compound & space group & system & functional & remark & result \\
\hline
NbIr$_{2}$Co & Ama2 & - & SevenNet-0 (machine-learned potential) & - & lowest optical phonon at the zone centre (negative if imaginary) 58.93 cm⁻¹ \\
MnFe$_{6}$Co & Pmm2 & - & PET-OMat-S (machine-learned potential) & - & lowest optical phonon at the zone centre (negative if imaginary) 110.5 cm⁻¹ \\
C$_{6}$H$_{10}$ClNO$_{2}$ & P$\bar{1}$ & - & rVV10 & - & lowest optical phonon at the zone centre (negative if imaginary) 52.63 cm⁻¹ \\
Cu5Si & C2/m & - & PET-MAD-S 1.6 (machine-learned potential) & - & lowest optical phonon at the zone centre (negative if imaginary) 114.8 cm⁻¹ \\
InGe2Te3 & Immm & - & PET-OMat-S (machine-learned potential) & - & lowest optical phonon at the zone centre (negative if imaginary) -75.58 cm⁻¹ \\
Hg$_{3}$AsCl$_{3}$ & Pm & - & PET-OMAD-S (machine-learned potential) & - & lowest optical phonon at the zone centre (negative if imaginary) 15.46 cm⁻¹ \\
TiMn2Ga & P4/mmm & - & PBEsol & doubtful & lowest optical phonon at the zone centre (negative if imaginary) 172.7 cm⁻¹ \\
TaWNb$_{2}$Si$_{4}$Sb$_{4}$ & I4mm & - & PET-OMat-S (machine-learned potential) & - & lowest optical phonon at the zone centre (negative if imaginary) 90.88 cm⁻¹ \\
Sc$_{8}$AsP$_{5}$Se$_{2}$ & Immm & - & SevenNet-l3i5 (machine-learned potential) & - & lowest optical phonon at the zone centre (negative if imaginary) 103.7 cm⁻¹ \\
BaHfAs2O8 & P-3m1 & - & PBEsol & - & lowest optical phonon at the zone centre (negative if imaginary) -55.95 cm⁻¹ \\
CS$_{2}$ (carbon disulphide) & P4$_{2}$/mnm & ε$_{biax}$ = +1.5% in the (001) plane & LDA & - & lowest optical phonon at the zone centre (negative if imaginary) 40.06 cm⁻¹ \\
SrOsF6 & R-3m & - & r2SCAN & - & lowest optical phonon at the zone centre (negative if imaginary) -708.6 cm⁻¹ \\
Nb$_{2}$Ta$_{3}$Mo$_{4}$ & P$\bar{3}$m1 & - & MACE-MPA-0 (machine-learned potential) & - & lowest optical phonon at the zone centre (negative if imaginary) 103.0 cm⁻¹ \\
Pd2InTe & P-6m2 & - & MACE-MPA-0 (machine-learned potential) & - & lowest optical phonon at the zone centre (negative if imaginary) 81.50 cm⁻¹ \\
BaLiBi & P63/mmc & - & PBEsol & - & lowest optical phonon at the zone centre (negative if imaginary) 54.54 cm⁻¹ \\
Mg2AlVO6 & R3 & - & PBEsol & - & lowest optical phonon at the zone centre (negative if imaginary) 239.2 cm⁻¹; mean electronic relative permittivity 4.907; long-wavelength refractive index (mean over directions) 2.215; birefringence (extraordinary less ordinary index) -0.177 \\